DFT results

At the vdW-DF-cx level, BaAuBi (F-43m) shows an energy of formation of -0.7 eV/atom.
At the DFT-r2SCAN level, ScIrH3 (Cmcm) shows an energy to give off H2 of 0.68 eV per molecule and a mass that the first step gives off as H2 of 1.26 %.